Calculated properties

r2SCAN run on O-doped Σ11 (113)[1-10] symmetric tilt grain boundary in fcc Ag, 1 solute atom per 0.70 nm² (remark: only its sign was checked against measurements) finished: Rice-Wang change in work of separation per solute atom, solute at its most stable site on either fracture surface (negative if embrittling) = -0.41 eV, segregation-induced change in ideal work of fracture per unit area, solute at its most stable site on either fracture surface = -0.09 J m-2